First-principles data

amorphous InGaZnO4 (cooled at 3 K/ps), In atom (bonded to 5 O; 2.69 Å from the defect) at interstitial H (charge +1; as a hydroxyl; nearest metals In at 2.5 Å, In at 2.7 Å, In at 2.7 Å, Zn at 2.7 Å and Ga at 2.7 Å) / LAK on r²SCAN geometries (remark: such values missed their lab check, which had only other elements; a learned potential made the glass) / nuclear quadrupole interaction constant C_Q(¹¹⁵In): 365 MHz
amorphous Al₂O₃ network, one H2 molecule, at the bottleneck of one simulation cell, within a ring of 5 Al and 5 O, centered 1.77 Å from the nearest atom of the unperturbed glass, shortest contact H···O 1.76 Å / r²SCAN on r²SCAN+rVV10 geometries (remark: not checked against measurements; a learned potential made the glass) / permeation activation energy E_P (maximum along the most favorable pathway through the glass, measured from the free gas): 1.57 eV / energy barrier for diffusion along the easiest path through the glass (highest point minus lowest-energy site): 1.51 eV
gaseous chlorotrimethylsilane (SiMe3Cl), Si atom (bonded to 3 C and Cl), free gas-phase molecule / RPBE ΔSCF on r²SCAN+rVV10 geometries / vacuum-referenced Si 2p3/2 core-level binding energy calibrated against one experimental peak: 106.81 eV / Si 2p3/2 binding energy shift relative to Si bonded to 4 H in gas-phase SiH₄: -0.29 eV
gas-phase reaction NbCl5 + NH3 → NbCl4(NH2) + HCl / r²SCAN-D4//PBE0-D3(BJ) (remark: not checked against measurements) / reaction enthalpy at 298 K: 25.2 kJ mol⁻¹
non-crystalline In-Zn oxide of metal composition In:Zn = 5:1, O atom (bonded to 3 In and 1 Zn; 3.33 Å from the defect) at interstitial H (charge +1; as a hydroxyl; nearest metals In at 2.6 Å, In at 2.7 Å, In at 2.7 Å, In at 2.8 Å and In at 3.0 Å) / LAK on r²SCAN geometries (remark: such values missed their lab check; a learned potential made the glass) / ¹⁷O C_Q: 3.46 MHz
CO on Ni/Si-terminated NiSi(111) / r²SCAN+rVV10//rev-vdW-DF2 (remark: the same calculation in rev-vdW-DF2 missed its lab check) / chemisorption or physisorption energy (negative if bound): -1.08 eV / formation energy E_f with respect to gaseous CH₄, H₂O and H₂: 2.00 eV
amorphous In-Ga-Zn oxide (In:Ga:Zn = 2:1:1), O atom (bonded to 1 In, 1 Ga and 1 Zn; 2.43 Å from the defect) at interstitial H (charge -1; as a hydroxyl; nearest metals In at 2.6 Å, In at 2.7 Å, Zn at 2.8 Å, Ga at 2.8 Å and Zn at 3.2 Å) / LAK on r²SCAN geometries (remark: such values missed their lab check; a learned potential made the glass; it may ionize in a larger cell; metals trap two of the electrons, and in HSE06 such forms are almost never as stable as charge +1) / ¹⁷O C_Q: 4.84 MHz
MoF₅ on F/Mo(110) at an F precoverage of 7.1 atoms/nm², cell cross-section 1.12 nm^2 / r²SCAN+rVV10//rev-vdW-DF2 (remark: the same calculation in rev-vdW-DF2 missed its lab check on clean surfaces; the layer rearranges into a higher form than its reference, and a lower one may exist; it may split as it lands) / chemisorption or physisorption energy (negative if bound): -4.13 eV
wurtzite GaN with Y on 16.7% of the cation sites, stress-free, one quasi-random Ga40Y8N48 cell / r²SCAN+rVV10 / volume per cation site: 24.51 Å3 / c/a lattice parameter ratio: 1.597 / internal parameter u averaged over the cell: 0.3822
aq. HO₂⁻ oxidation of GeH₃-SnH₃ (Ge-Sn bond, cluster model for GeSn), concerted oxidation with 3 additional explicit waters, etchant concentration 1 mol L⁻¹ / ωB97M-V/SMD//B3LYP-D4 (remark: this method missed its lab check) / effective activation Gibbs energy at 25 °C (maximum rise above the lowest preceding minimum, reactants included): 107.5 kJ mol⁻¹ / log10 of the Eyring rate constant per bond (s⁻¹) at 25 °C and 1 M etchant: -6.0 / log_10 of the per-bond second-order Eyring rate constant (M⁻¹ s⁻¹) at 25 °C in the dilute limit: -6.0
reconstructed hydroxylated hexagonal La₂O₃(0001) (OH-terminated) with 5.0 OH/nm² replaced by F, 1.20 nm^2 surface supercell / r²SCAN+rVV10 / ΔE_vac vs. the unmodified surface (referenced to the potential deep in the slab): 0.58 eV
tetragonal (P42/nmc) HfO₂ co-doped with 3.12 at.% Al and 3.12 at.% Ta (cation basis), fully relaxed Hf₃₀AlTaO₆₄ supercell, one special quasi-random structure / r²SCAN+rVV10 (remark: not checked against measurements; the tetragonal cell is distorted, and is tetragonal only on average; the cell is held, and may deform if free) / ε_∞ (mean): 4.71
aqueous cleavage of the Si-O bond of Si(OH)3-OSO2OH (a cluster model of SiO2 in sulfuric acid) by OH⁻, 3 added explicit waters, c(etchant) = 1 mol/L, along the associative path / r²SCAN-D4/SMD//B3LYP-D4 (remark: this method missed its lab check; the change with temperature is unreliable) / log10 of the Eyring rate constant per bond (s⁻¹) at 80 °C and 1 M etchant: 6.7
substitutional nitrogen impurity (N_O) in an amorphous oxide of In and Ga in the atomic ratio 1:2, substitution at O sites coordinated to 2 In and 1 Ga, mean of 4 sites / HSE06 (remark: a learned potential made the glass; not checked against measurements, and a related check on crystals missed; a single hole may be bound too weakly) / (+/0) donor level below the conduction band: 1.18 eV / (0/-) acceptor level below the conduction band: 0.95 eV / (+/0) donor level above the valence band: 1.70 eV / (0/-) acceptor level above the valence band: 1.94 eV
O vacancy with 2 N in place of 2 O beside it near the interface of amorphous Al₂O₃ on amorphous In₃GaZn₂O₈, depth in a-Al₂O₃ = 0.4 Å, relative to interface 1 / HSE06 (remark: one site in one model; this method missed its lab check) / 14N isotropic hyperfine interaction at the main spin-bearing atom, charge state +1: 29.3 MHz
unsupported 8-cation-layer ZrO₂ (100) slab cleaved from the tetragonal P42/nmc phase, indices for (a, b, c) = (3.6, 3.6, 5.2) Å, 1 HCl(ads) per 37 Å² on each side / r²SCAN+rVV10 (remark: not checked against measurements) / γ_surf (mean of both faces, relative to the crystal and free HCl at 0 K): 0.71 J/m² / formation energy relative to monoclinic P21/c bulk and gas-phase HCl at 0 K: 269.4 meV per cation / polymorph energy of the bulk from which the slab was cut, measured from the monoclinic (P21/c) bulk: 60.9 meV per cation
loss of one Cl from SiClOC(CH₃)(CHC(CH₃)(O))* to form SiOC(CH₃)(CHC(CH₃)(O))* and Cl* on Si-terminated NiSi₂(111) / optB88-vdW//rev-vdW-DF2 (remark: not checked against measurements) / reaction energy at infinite separation of the adsorbed species: -0.07 eV
gas-phase dissociative ionization e⁻ + PtCp(OH) → Pt(OH)⁺ + Cp + 2 e⁻ / PBE0-D3(BJ)//ωB97X-D3(BJ) (remark: not checked against measurements) / thermodynamic threshold (T = 0 K): 12.53 eV
the aqueous equilibrium [Ru(H2O)6]³⁺ + H2P2O7²⁻ ⇌ [Ru(H2P2O7)(H2O)5]⁺ + H2O, ligand, in any protonation state: pyrophosphate / PBE0-D3(BJ)/SMD//B3LYP-D4 with no outer waters (remark: the same calculation in ωB97M-V/SMD missed its lab check; the method's mean absolute error on like measurements is 8.8 log units) / log₁₀ K_bind (25 °C): 21.7
aqueous conversion of [Ru(C2H5O7P2)(H2O)4] (octahedral, doublet, ligand bound by 2 phosphoryl O, protonated at alcohol O and phosphoryl O) to [Ru(C2H5O7P2)(H2O)4] (octahedral, doublet, ligand bound by 1 alcohol O and 1 phosphoryl O, protonated at phosphoryl O ×2), ligand, in any protonation state: 1-hydroxyethane-1,1-diphosphonate / ωB97M-V/SMD//B3LYP-D4 with no outer waters (remark: not checked against measurements) / Gibbs energy change under standard-state conditions at 25 °C: 2.6 kJ mol⁻¹
wurtzite ZnO (P63mc), In on Zn's site, charge +1 / HSE06 / nearest-neighbor In–O distance (3 O atoms): 2.05 angstrom / harmonic indium–oxygen stretch constant for the 3 closest oxygen atoms: 11.3 eV/Å² / interatomic distance r(In–O) to the 4th closest O atom: 2.07 angstrom / k_stretch(In–O) for the 4th nearest O: 10.1 eV/Å²
non-crystalline In-Ga oxide of metal composition In:Ga = 1:1, In atom (bonded to 5 O; 3.89 Å from the defect) at an O vacancy holding one H (charge +1; as H on metal; the missing O was bonded to 3 In; nearest metals In at 2.0 Å, In at 2.2 Å, In at 2.5 Å, Ga at 3.4 Å and In at 3.4 Å) / LAK on r²SCAN geometries (remark: such values missed their lab check, which had only other elements; a learned potential made the glass) / nuclear quadrupole interaction constant C_Q(¹¹⁵In): 220 MHz
gaseous Mo(dmae)2, name: bis(2-dimethylaminoethoxo)molybdenum / ωB97M-V//ωB97X-D3(BJ) (remark: a ground state's spin is unsure) / spin multiplicity of the ground state: 5
monoclinic HfO2(001) on amorphous SiO2, O atom (bonded to 2 Si at 1.63 Å with an angle of 135°; 4.8 Å from the defect's centre; 4.0 Å into the amorphous SiO2 from the interface) at an O vacancy (charge 0; 3.5 Å into the amorphous SiO2 from the interface) in a stack / r²SCAN ΔSCF on HSE06 geometries (remark: atoms' shifts narrowly missed their lab check; one small model of the interface) / O 1s binding energy shift with respect to the same atom without the defect: -0.06 eV